First-principles data

ordered Ge₀.₁₂₅Si₀.₈₇₅C in P4̄m2, (201) face by DFT-r2SCAN (remark: may be polar) => surface energy γ 3.57 J/m^2
Hg₃BeS₄ in I4̄2m, (102) face by DFT-r2SCAN => surface energy γ 0.29 J/m^2
Ag₂ZnIn₇ in I4/mmm, (111) face by DFT-r2SCAN (remark: perhaps lowered by a distortion) => surface energy γ 0.48 J/m^2
Mg₂N in R3̄m, (0001) face by DFT-r2SCAN => surface energy γ 0.57 J/m^2